Crystal & Case & Functional & Remark & Result \\
\hline
clean monoclinic HfO$_2$($\bar{1}$11) surface & Cl atom (in ClMoO2; bonded to Mo) of the adsorbed product of the step MoO2Cl2 → MoO2Cl* + Cl*, coverage = 0.76/nm2 & HSE06 ΔSCF on r²SCAN+rVV10 geometries & not checked against measurements; the product may have lower forms & core-level Cl 2p3/2 binding-energy shift (relative to Cl bonded to Mo in gaseous MoO2Cl2) -1.57 eV \\
α-cristobalite SiO2(101) with 2.4 OSiMe3 and 2.4 OH per nm² & Cl atom (in BCl2; bonded to B; one of 2 alike) of reacted BCl3 (split into CH3BCl2 (with CH3 from the slab, with no bond to the surface) and Cl (on Si)), coverage 0.61 per nm² & HSE06 ΔSCF on r²SCAN+rVV10 geometries & not checked against measurements; one of several forms of this termination; other products may be lower & core-level Cl 2p3/2 binding-energy shift (relative to Cl bonded to B in gaseous BCl3) -1.81 eV \\
0.5 ML O(3-fold hollow)/Mo(110)-(2×1) & Cl atom (in AlCl2; bonded to Al; Cl-Al 2.12 Å) of reacted AlCl3 (split into AlCl2 (on O) and Cl (on Mo)), coverage = 0.89/nm2 & r²SCAN ΔSCF on r²SCAN+rVV10 geometries & not checked against measurements; other products may be lower & core-level Cl 2p3/2 binding-energy shift (relative to Cl bonded to Al in gaseous AlCl3, after adding the adsorbate-free surface's work function) -2.36 eV; initial-state part of the Cl 2p3/2 shift (relative to Cl bonded to Al in gaseous AlCl3, after adding the adsorbate-free surface's work function) -0.17 eV; final-state (screening) part of the Cl 2p3/2 shift (relative to Cl bonded to Al in gaseous AlCl3, after adding the adsorbate-free surface's work function) -2.19 eV \\
adsorbate-free Ru (0001) facet & Cl atom (in Cl2MoO; bonded to Mo) of the adsorbed product of the step MoO2Cl2 → MoOCl2* + O*, coverage = 0.99/nm2 & RPBE ΔSCF on r²SCAN+rVV10 geometries & not checked against measurements; the product may have lower forms & core-level Cl 2p3/2 binding-energy shift (relative to Cl bonded to Mo in gaseous MoO2Cl2, after adding the adsorbate-free surface's work function) -3.44 eV \\
hydroxyl-covered anatase TiO$_2$(001) with a terminal OH density of 4.7 × 10¹⁴ cm⁻² & Cl atom (in Cl2HOTi; bonded to Ti; one of 2 alike) of the adsorbed product of the step O-TiCl3* + H2O → O-TiCl2(OH)* + HCl (earlier: TiCl4 binds at O-H and loses Cl as HCl), coverage = 0.78/nm2 & HSE06 ΔSCF on r²SCAN+rVV10 geometries & not checked against measurements; the real surface's full reconstruction is left out; the product may have lower forms & core-level Cl 2p3/2 binding-energy shift (relative to Cl bonded to Ti in gaseous TiCl4) -1.86 eV \\
bare TiN (100) substrate & Cl atom (bonded to Ti of the surface) of reacted HCl (split into Cl (on Ti) and H (on Ti)), coverage = 0.86/nm2 & RPBE ΔSCF on r²SCAN+rVV10 geometries & not checked against measurements; other products may be lower & core-level Cl 2p3/2 binding-energy shift (relative to Cl bonded to H in gaseous HCl, after adding the adsorbate-free surface's work function) -6.73 eV \\
adsorbate-free Al (111) facet & Cl atom (bonded to Al of the surface) of the adsorbed product of the step HfCl4 → HfCl3* + Cl*, coverage = 0.91/nm2 & r²SCAN ΔSCF on r²SCAN+rVV10 geometries & not checked against measurements; the product may have lower forms & core-level Cl 2p3/2 binding-energy shift (relative to Cl bonded to Hf in gaseous HfCl4, after adding the adsorbate-free surface's work function) -4.07 eV; initial-state part of the Cl 2p3/2 shift (relative to Cl bonded to Hf in gaseous HfCl4, after adding the adsorbate-free surface's work function) -1.73 eV; final-state (screening) part of the Cl 2p3/2 shift (relative to Cl bonded to Hf in gaseous HfCl4, after adding the adsorbate-free surface's work function) -2.34 eV \\
adsorbate-free W (110) facet & Cl atom (bonded to 3 W of the surface; one of 2 alike) of reacted TiCl4 (split into Cl2Ti (on W) and 2 × Cl (on W)), coverage = 0.88/nm2 & RPBE ΔSCF on r²SCAN+rVV10 geometries & not checked against measurements; other products may be lower & core-level Cl 2p3/2 binding-energy shift (relative to Cl bonded to Ti in gaseous TiCl4, after adding the adsorbate-free surface's work function) -1.59 eV \\
bare MgO (100) substrate & Cl atom (bonded to Mo) of intact adsorbed MoO2Cl2, coverage = 0.71/nm2 & HSE06 ΔSCF on r²SCAN+rVV10 geometries & not checked against measurements; a bond of the surface opens; less sure, as electrons probably drifted into a level that the hole pulls down & core-level Cl 2p3/2 binding-energy shift (relative to Cl bonded to Mo in gaseous MoO2Cl2) -3.32 eV \\
clean amorphous InGaZnO$_4$ & Cl atom (in a molecule with no bond to the surface; bonded to 2 F) of intact adsorbed ClF3, coverage = 0.86/nm2 & PBEsol ΔSCF on r²SCAN+rVV10 geometries & not checked against measurements; one small patch, and a learned potential made the glass; partly dissociated, with a bond stretched by over 18%; at best metastable, as a reacted form is lower; less sure, as electrons probably drifted into a level that the hole pulls down; a charge-transfer final state, so the main line may lie higher & core-level Cl 2p3/2 binding-energy shift (relative to Cl bonded to 3 F in gaseous ClF3) -3.33 eV \\
bare RuAl(110) & Cl atom (bonded to Nb, and to Ru of the surface; one of 4 alike) of intact adsorbed NbCl5, coverage 1.00 per nm² & r²SCAN ΔSCF on r²SCAN+rVV10 geometries & not checked against measurements; at best metastable, as a reacted form is lower & core-level Cl 2p3/2 binding-energy shift (relative to Cl bonded to Nb in gaseous NbCl5, 2.27 Å from its heavy neighbour, after adding the adsorbate-free surface's work function) -2.81 eV; initial-state part of the Cl 2p3/2 shift (relative to Cl bonded to Nb in gaseous NbCl5, 2.27 Å from its heavy neighbour, after adding the adsorbate-free surface's work function) -0.44 eV; final-state (screening) part of the Cl 2p3/2 shift (relative to Cl bonded to Nb in gaseous NbCl5, 2.27 Å from its heavy neighbour, after adding the adsorbate-free surface's work function) -2.37 eV \\
bare Si(100) p(2×2) surface with tilted dimers & Cl atom (bonded to Si of the surface; one of 2 alike) of reacted GeCl4 (split into Cl2Ge (on Si) and 2 × Cl (on Si)), coverage = 0.85/nm2 & HSE06 ΔSCF on r²SCAN+rVV10 geometries & not checked against measurements; other products may be lower & core-level Cl 2p3/2 binding-energy shift (relative to Cl bonded to Ge in gaseous GeCl4) -2.39 eV \\
adsorbate-free Ir (111) facet & Cl atom (in ClSi; bonded to Si) of reacted SiH3Cl (split into ClSi (on Ir) and 3 × H (on Ir)), coverage = 0.98/nm2 & PBEsol ΔSCF on r²SCAN+rVV10 geometries & not checked against measurements; other products may be lower & core-level Cl 2p3/2 binding-energy shift (relative to Cl bonded to Si in gaseous SiH3Cl, after adding the adsorbate-free surface's work function) -1.07 eV \\
bare InP(110) & Cl atom (in Cl3Hf; bonded to Hf; Cl-Hf 2.34 Å; one of 2 alike) of the adsorbed product of the step HfCl4 → HfCl3* + Cl*, coverage 0.68 per nm² & PBEsol ΔSCF on r²SCAN+rVV10 geometries & not checked against measurements; the product may have lower forms & core-level Cl 2p3/2 binding-energy shift (relative to Cl bonded to Hf in gaseous HfCl4) -1.37 eV \\
AlN(10-10), with one NH2 on each top Al and one H on each top N & Cl atom (in ClH2Si; bonded to Si; accepting 3 H bonds from N) of the adsorbed product of the step N-H* + SiH2Cl2 → N-SiH2Cl* + HCl, coverage 1.08 per nm² & PBEsol ΔSCF on r²SCAN+rVV10 geometries & not checked against measurements; the product may have lower forms & core-level Cl 2p3/2 binding-energy shift (relative to Cl bonded to Si in gaseous SiH2Cl2) -4.70 eV \\
bare TiSi$_2$ (001) substrate (C54 phase) & Cl atom (bonded to Zr, and to Ti of the surface; Cl-Zr 2.51 Å, Cl-surface Ti 2.45 Å; one of 2 alike) of intact adsorbed ZrCl4, coverage = 0.64/nm2 & PBEsol ΔSCF on r²SCAN+rVV10 geometries & not checked against measurements; the thin slab distorts; the surface is metastable, as it has a lower form; partly dissociated, with a bond stretched by over 18% & core-level Cl 2p3/2 binding-energy shift (relative to Cl bonded to Zr in gaseous ZrCl4, after adding the adsorbate-free surface's work function) -2.94 eV \\
adsorbate-free Rh (111) facet & Cl atom (bonded to 3 Rh of the surface) of the adsorbed product of the step MoCl5 → MoCl4* + Cl*, coverage = 1.01/nm2 & PBEsol ΔSCF on r²SCAN+rVV10 geometries & not checked against measurements; the product may have lower forms & core-level Cl 2p3/2 binding-energy shift (relative to Cl bonded to H in gaseous HCl, after adding the adsorbate-free surface's work function) -3.45 eV \\
adsorbate-free Co (0001) facet & Cl atom (bonded to 3 Co of the surface; one of 2 alike) of reacted Cl2 (split into 2 × Cl (on Co)), coverage = 1.19/nm2 & r²SCAN ΔSCF on r²SCAN+rVV10 geometries & not checked against measurements; other products may be lower & core-level Cl 2p3/2 binding-energy shift (relative to Cl bonded to Cl in gaseous Cl2, after adding the adsorbate-free surface's work function) -4.24 eV; initial-state part of the Cl 2p3/2 shift (relative to Cl bonded to Cl in gaseous Cl2, after adding the adsorbate-free surface's work function) -0.56 eV; final-state (screening) part of the Cl 2p3/2 shift (relative to Cl bonded to Cl in gaseous Cl2, after adding the adsorbate-free surface's work function) -3.68 eV \\
clean α-Al$_2$O$_3$(0001) & Cl atom (in Cl3Ge; bonded to Ge; one of 2 alike) of reacted GeCl4 (split into Cl3Ge (on Al and O) and Cl (on Al)), coverage = 0.73/nm2 & PBEsol ΔSCF on r²SCAN+rVV10 geometries & not checked against measurements; other products may be lower & core-level Cl 2p3/2 binding-energy shift (relative to Cl bonded to Ge in gaseous GeCl4) -1.47 eV \\
adsorbate-free CoSi$_2$(111) cut to expose an intact Si-Co-Si sandwich layer & Cl atom (bonded to Hf, and to Si of the surface; one of 2 alike) of intact adsorbed HfCl4, coverage = 0.91/nm2 & r²SCAN ΔSCF on r²SCAN+rVV10 geometries & not checked against measurements; at best metastable, as a reacted form is lower & core-level Cl 2p3/2 binding-energy shift (relative to Cl bonded to Hf in gaseous HfCl4, after adding the adsorbate-free surface's work function) -2.05 eV; initial-state part of the Cl 2p3/2 shift (relative to Cl bonded to Hf in gaseous HfCl4, after adding the adsorbate-free surface's work function) 0.65 eV; final-state (screening) part of the Cl 2p3/2 shift (relative to Cl bonded to Hf in gaseous HfCl4, after adding the adsorbate-free surface's work function) -2.70 eV \\
bare NiAl(110) & Cl atom (bonded to Al and 2 Ni of the surface) of adsorbed atomic Cl, coverage 1.08 per nm² & r²SCAN ΔSCF on r²SCAN+rVV10 geometries & not checked against measurements & core-level Cl 2p3/2 binding-energy shift (relative to Cl bonded to H in gaseous HCl, after adding the adsorbate-free surface's work function) -3.71 eV; initial-state part of the Cl 2p3/2 shift (relative to Cl bonded to H in gaseous HCl, after adding the adsorbate-free surface's work function) 0.69 eV; final-state (screening) part of the Cl 2p3/2 shift (relative to Cl bonded to H in gaseous HCl, after adding the adsorbate-free surface's work function) -4.40 eV \\
bare NiSi(010), in the setting Pnma, whose b is the shortest axis & Cl atom (in Cl3Ti; bonded to Ti, and to Ni of the surface) of reacted TiCl4 (split into Cl3Ti (on Ni and Si) and Cl (on Si)), coverage 0.89 per nm² & r²SCAN ΔSCF on r²SCAN+rVV10 geometries & not checked against measurements; the thin slab distorts; the surface is metastable, as it has a lower form; other products may be lower & core-level Cl 2p3/2 binding-energy shift (relative to Cl bonded to Ti in gaseous TiCl4, after adding the adsorbate-free surface's work function) -2.85 eV; initial-state part of the Cl 2p3/2 shift (relative to Cl bonded to Ti in gaseous TiCl4, after adding the adsorbate-free surface's work function) -0.47 eV; final-state (screening) part of the Cl 2p3/2 shift (relative to Cl bonded to Ti in gaseous TiCl4, after adding the adsorbate-free surface's work function) -2.38 eV \\
(0001)-oriented β-Si$_3$N$_4$ with surface concentrations of 6.0 × 10¹⁴ NH$_2$/cm² and 6.0 × 10¹⁴ NH/cm² & Cl atom (in BCl2H5HfN3; bonded to B; one of 2 alike) of the adsorbed product of the step Hf-N-H* + BCl3 → Hf-N-BCl2* + HCl (earlier: HfCl4 binds at N-H and loses Cl as HCl, then NH3 replaces the grafted group's Cl with NH2, releasing HCl (three times)), coverage = 0.67/nm2 & r²SCAN ΔSCF on r²SCAN+rVV10 geometries & not checked against measurements; the product may have lower forms & core-level Cl 2p3/2 binding-energy shift (relative to Cl bonded to B in gaseous BCl3) -4.68 eV; initial-state part of the Cl 2p3/2 shift (relative to Cl bonded to B in gaseous BCl3) -3.48 eV; final-state (screening) part of the Cl 2p3/2 shift (relative to Cl bonded to B in gaseous BCl3) -1.20 eV \\
hydroxylated monoclinic ZrO2(-111), with 4.5 bridging OH per nm² & Cl atom (bonded to Mo, and to Zr of the surface; accepting an H bond from O) of intact adsorbed MoO2Cl2, coverage 0.75 per nm² & HSE06 ΔSCF on r²SCAN+rVV10 geometries & not checked against measurements; a bond of the surface opens & core-level Cl 2p3/2 binding-energy shift (relative to Cl bonded to Mo in gaseous MoO2Cl2) -3.51 eV \\
adsorbate-free cubic-phase TaN(100) with structural distortion & Cl atom (bonded to Ta of the surface) of reacted ClF3 (split into Cl (on Ta) and 3 × F (on Ta)), coverage = 0.65/nm2 & RPBE ΔSCF on r²SCAN+rVV10 geometries & not checked against measurements; the thin slab distorts; the surface is metastable, as it has a lower form; the slab is probably too thin, so it may be 0.4 eV off; other products may be lower & core-level Cl 2p3/2 binding-energy shift (relative to Cl bonded to 3 F in gaseous ClF3, after adding the adsorbate-free surface's work function) -10.98 eV \\